Computed values

A titanium atom occupying a scandium lattice site (8-fold site) in AgGa₂Sc₄Zn (R3̄m) (1 in 16) was studied in r²SCAN, where its substitutional energy equals 0.57 eV.
Within TM, a tungsten atom occupying a tantalum lattice site in CoRuTaTi (Pmmm) (1 in 8) (remark: doubtful: it includes the strain energy of another functional's geometry) is found to have a substitutional energy of 1.01 eV.
A niobium atom occupying a copper lattice site in infinite-layer CaCuO₂ (1 in 8) was studied in HSE, where its substitutional energy equals -3.90 eV.
Within MACE-MPA-0 (machine-learned potential), Cl substituting for P in Rh4SiP (R-3m) (1 in 4) is found to have a substitutional energy of 5.26 eV.
Within optB88-vdW, a tungsten atom occupying a chromium lattice site in CrNNb (P4/nmm) (1 in 8) (remark: doubtful: it includes the strain energy of another functional's geometry) is found to have a substitutional energy of 0.13 eV.
Within SevenNet-0+D3(BJ) (machine-learned potential), an iodine atom occupying a tellurium lattice site (site 1 of 7) in Bi₃S₂Sb₃Te₇ (P1) (1 in 14) is found to have a substitutional energy of -0.68 eV.
An antimony atom occupying an aluminum lattice site (next to 8 Al and 4 Ti) in r-Al₂Ti (1 in 16) was studied in HSE (remark: doubtful: it includes the strain energy of another functional's geometry), where its substitutional energy equals 1.31 eV.
Within r2SCAN+SOC, a cadmium atom occupying a silver lattice site in AgCuSi₂Sr (I4̄m2) (1 in 5) (remark: doubtful: it includes the strain energy of another functional's geometry) is found to have a substitutional energy of 0.10 eV.
A gallium atom occupying an aluminum lattice site (4-fold site) in AgAl₆Ca (P4/mmm) (1 in 24) was studied in HSE, where its substitutional energy equals 0.02 eV.
In substituting for Sn (site 2 of 2) in AgSn2As3 (Cc) (1 in 12) was studied in TM (remark: doubtful: it includes the strain energy of another functional's geometry), where its substitutional energy equals 0.03 eV.
An iridium atom occupying a tellurium lattice site in hexagonal gallium telluride (P6₃/mmc) (1 in 16) was studied in r2SCAN+D3(BJ), where its substitutional energy equals 3.21 eV.
Within r²SCAN, a magnesium atom occupying a zinc lattice site (site 1 of 2) in Ag₆SnZn₆ (C2/m) (1 in 12) is found to have a substitutional energy of -0.09 eV.
A silver atom occupying a copper lattice site in Ca₂CuLa (P4mm) (1 in 8) was studied in BEEF-vdW (remark: doubtful: it includes the strain energy of another functional's geometry), where its substitutional energy equals -0.23 eV.
Within LDA, a tellurium atom occupying an arsenic lattice site (site 3 of 3) in Al₆As₃P₂Sb (P3m1) (1 in 12) (remark: doubtful: it includes the strain energy of another functional's geometry) is found to have a substitutional energy of 1.10 eV.
Sb substituting for Bi in Ba2BiNbO6 (C2/m) (1 in 4) was studied in rev-vdW-DF2 (remark: doubtful: it includes the strain energy of another functional's geometry), where its substitutional energy equals 0.40 eV.
Within GGA-PBEsol, As substituting for P in rock-salt InP (Fm-3m) (1 in 27) is found to have a substitutional energy of -0.04 eV.
A carbon atom occupying a nitrogen lattice site (site 1 of 2) in Ge₄N₃Sc₁₀ (I4/mmm) (1 in 6) was studied in r²SCAN, where its substitutional energy equals 2.09 eV.
A nickel atom occupying a rhodium lattice site (14-fold site) in As₂Rh₅Y₂ (P4/mmm) (1 in 20) was studied in GGA-PBEsol, where its substitutional energy equals 0.37 eV.
Within PET-OMAD-S (machine-learned potential), a tantalum atom occupying a tungsten lattice site in tungsten trioxide (WO₃) (P2₁2₁2₁) (1 in 8) is found to have a substitutional energy of -1.04 eV.
Within vdW-DF2, a germanium atom occupying a gallium lattice site (site 2 of 2) in GaIn₃O₆ (R3̄) (1 in 4) (remark: doubtful) is found to have a substitutional energy of 0.92 eV.
A lanthanum atom occupying a calcium lattice site in AlCa₂Zn₇ (P4̄m2) (1 in 8) was studied in r2SCAN+SOC (remark: doubtful: it includes the strain energy of another functional's geometry), where its substitutional energy equals -0.76 eV.
In substituting for Ti in B2 TiRu (Pm-3m) (1 in 16) was studied in MACE-MPA-0 (machine-learned potential), where its substitutional energy equals 1.22 eV.
Cu substituting for Al in alpha-Al2O3 (R-3c) (1 in 16) was studied in vdW-DF2 (remark: doubtful: it includes the strain energy of another functional's geometry), where its substitutional energy equals 7.48 eV.
A palladium atom occupying a copper lattice site in Al₈Cu₄Dy (C2/m) (1 in 8) was studied in SOGGA (remark: doubtful: it includes the strain energy of another functional's geometry), where its substitutional energy equals -1.54 eV.
A cobalt atom occupying a palladium lattice site in InPd₄Sr (F4̄3m) (1 in 16) was studied in PET-OMat-S (machine-learned potential), where its substitutional energy equals 1.10 eV.
Within LDA, Pb substituting for In (site 2 of 2) in In2Al2BAs5 (R3m) (1 in 8) (remark: doubtful: it includes the strain energy of another functional's geometry) is found to have a substitutional energy of 1.34 eV.
A silver atom occupying a cobalt lattice site in dicobalt boride (Co₂B) (I4/mcm) (1 in 16) was studied in PET-OMat-S (machine-learned potential), where its substitutional energy equals 2.42 eV.
Se substituting for Sb (site 3 of 3) in InGa4As2Sb3 (R3m) (1 in 9) was studied in r2SCAN+SOC (remark: doubtful: it includes the strain energy of another functional's geometry), where its substitutional energy equals 0.11 eV.
Au substituting for Cu in CoNiCuAl2 (P3m1) (1 in 6) was studied in LDA (remark: doubtful: it includes the strain energy of another functional's geometry), where its substitutional energy equals -0.36 eV.
Within TM, a tungsten atom occupying a silver lattice site in Ag₂CdGeS₄ (Pmn2₁) (1 in 8) (remark: doubtful: it includes the strain energy of another functional's geometry) is found to have a substitutional energy of 3.09 eV.
Se substituting for N in pyrite-type GeN2 (Pa-3) (1 in 16) was studied in SevenNet-l3i5 (machine-learned potential), where its substitutional energy equals 3.06 eV.
Within r²SCAN, an antimony atom occupying a phosphorus lattice site (site 3 of 3) in AsGa₈P₇ (Fmm2) (1 in 14) is found to have a substitutional energy of 1.09 eV.